DFT results

compound  case  theory  remark  result
cubic ZnS (F-43m) with Ga on 3.12% of the Zn sites (8.0×10²⁰ cm⁻³)  periodic array of neutral dopants, at the undoped r2SCAN lattice, no spin-orbit coupling  LAK on r2SCAN geometries  not checked against measurements  ΔE_VBM (doped minus undoped, host cores aligned) -0.013 eV; band-unfolding weight of the VBM state 99 %; percentage contribution of gallium to the valence band maximum (VBM) 0.2 %; VBM exchange splitting ΔEex (minority − majority) 0.014 eV
cubic ZnS (F-43m) with In/(In+Zn) = 6.25% (1.6×10²¹ cm⁻³)  periodically repeated neutral dopants, lattice constants fixed at the undoped r2SCAN values, no SOC  LAK on r2SCAN geometries  not checked against measurements  ΔE_VBM (doped minus undoped, host cores aligned) 0.012 eV; band-unfolding weight of the VBM state 96 %; percentage contribution of indium to the valence band maximum (VBM) 0.7 %; VBM exchange splitting ΔEex (minority − majority) 0.030 eV
ZnTe (F-43m) with In on 3.12% of the Zn sites (5.6×10²⁰ cm⁻³)  periodic array of neutral dopants, at the undoped r2SCAN+rVV10 lattice, no spin-orbit coupling  LAK on r2SCAN geometries  not checked against measurements  ΔE_VBM (doped minus undoped, host cores aligned) 0.004 eV; band-unfolding weight of the VBM state 99 %; percentage contribution of indium to the valence band maximum (VBM) 0.4 %; VBM exchange splitting ΔEex (minority − majority) 0.011 eV
GaN (P63mc) with In on 2.78% of the Ga sites (1.2×10²¹ cm⁻³)  periodic array of neutral dopants, at the undoped r2SCAN lattice, no spin-orbit coupling  r2SCAN meta-GGA  not checked against measurements  ΔE_VBM (doped minus undoped, host cores aligned) 0.019 eV; band-unfolding weight of the VBM state 97 %; percentage contribution of indium to the valence band maximum (VBM) 1.4 %; conduction-band shift ΔEc relative to the undoped crystal, aligned at the host cores -0.033 eV; unfolded spectral weight of the conduction band minimum 100 %; atom-projected weight of In at the conduction band edge EC 2.6 %